First-principles data

According to r2SCAN, an O atom (bonded to 1 In and 2 Ga; 3.17 Å from the defect) at an O vacancy holding one H (charge -1; as H on metal; the missing O was bonded to 2 In and 1 Ga; nearest metals Ga at 1.7 Å, In at 1.8 Å, In at 2.2 Å, Ga at 3.3 Å and Zn at 3.5 Å) in a-InGaZnO₄ (cooling rate 3 K/ps) (remark: not checked against measurements; a learned potential made the glass; it may ionize in a larger cell; metals trap two of the electrons, and in HSE06 such forms are almost never as stable as charge +1; without the cell's charged background, about 0.2 eV higher per unit of positive charge; with the core hole its sign may differ) has an initial-state O 1s binding-energy shift (relative to its element's mean in the defect-free film) of 0.09 eV and an initial-state O 1s binding-energy shift (relative to the same atom without the defect) of -0.03 eV.